Computed values

pre-reactive complex for the protonolysis reaction MoO(NH2)Cl3 + NH3 → MoO(NH2)2Cl2 + HCl in the gas phase, spin singlet
functional: PBE0-D3(BJ)//ωB97X-D3(BJ)
remark: not checked against measurements
ΔH(298 K) relative to separated reactants: -85.0 kJ/mol

product complex of the gas-phase protolysis Cu(P(CH3)3)Cp + CH3OH → Cu(P(CH3)3)(CH3O) + CpH, spin singlet
functional: PBE0-D3(BJ)//ωB97X-D3(BJ)
remark: not checked against measurements
ΔH(298 K) relative to separated reactants: 38.0 kJ/mol

product complex of the gas-phase abstraction Ru(CH2CHCHCH2)(PhEt) + O → Ru(cyclo[C(CHCH3)CHCHCHCHCH])(CH2CHCHCH2) + OH, triplet; PhEt: ethylbenzene
functional: PBE0-D3(BJ)//ωB97X-D3(BJ)
remark: not checked against measurements
ΔH(298 K) relative to separated reactants: -253.9 kJ/mol

the reactant complex of the gas-phase ligand exchange HfH3I + BH3 → HfH4 + BH2I, singlet
functional: r2SCAN-D4//ωB97X-D3(BJ)
remark: not checked against measurements
ΔH(298 K) relative to separated reactants: -257.5 kJ/mol

reactant-side complex along the gas-phase abstraction path from NbF5 + GeH3 to NbF4 + GeH3F, calculated as a doublet
functional: PW6B95-D3(BJ)//ωB97X-D3(BJ)
remark: not checked against measurements
ΔH(298 K) relative to separated reactants: -20.0 kJ/mol

intermediate of the gas-phase ligand exchange Co(Me-amd)2 + Zn(C2H5)2 → Co(Me-amd)(C2H5) + Zn(Me-amd)(C2H5), quartet, with both the old and the new bonds; Me-amd: N,N'-dimethylacetamidinate
functional: PW6B95-D3(BJ)//ωB97X-D3(BJ)
remark: not checked against measurements
ΔH(298 K) relative to separated reactants: -68.5 kJ/mol

intermediate of the gas-phase protolysis Pt(CH3)2CpI + HI → Pt(CH3)CpI2 + CH4, singlet electronic state, Pt still bonded to C and H newly bonded to C, no other reacting bonds present
functional: PBE0-D3(BJ)//ωB97X-D3(BJ)
remark: not checked against measurements
ΔH(298 K) relative to separated reactants: 93.8 kJ/mol

gas-phase VOCl3···AlH(CH3)2 adduct formed prior to ligand exchange to VH(O)Cl2 and Al(CH3)2Cl, spin singlet
functional: ωB97M-V//ωB97X-D3(BJ)
remark: not checked against measurements
ΔH(298 K) relative to separated reactants: -74.7 kJ/mol

reactant complex of the gas-phase protolysis Co(tmeda)Cl2 + (CH3)2NNH2 → Co(CH3N(CH3)NH)(tmeda)Cl + HCl, quartet; tmeda: tetramethylethylenediamine
functional: ωB97M-V//ωB97X-D3(BJ)
remark: not checked against measurements
ΔH(298 K) relative to separated reactants: -72.0 kJ/mol

gas-phase RuOF4···SiH2Cl2 adduct formed prior to ligand exchange to RuOClF3 and SiH2ClF, spin singlet
functional: ωB97M-V//ωB97X-D3(BJ)
remark: not checked against measurements
ΔH(298 K) relative to separated reactants: -12.6 kJ/mol

pre-reactive complex for the protonolysis reaction PtF6 + HBr → PtBrF5 + HF in the gas phase, triplet state
functional: ωB97M-V//ωB97X-D3(BJ)
remark: not checked against measurements; strong spin-orbit coupling is left out
ΔH(298 K) relative to separated reactants: -60.8 kJ/mol

pre-reactive complex for the protonolysis reaction SiF(OCH3)3 + HF → SiF2(OCH3)2 + CH3OH in the gas phase, spin singlet
functional: ωB97M-V//ωB97X-D3(BJ)
remark: not checked against measurements
ΔH(298 K) relative to separated reactants: -33.4 kJ/mol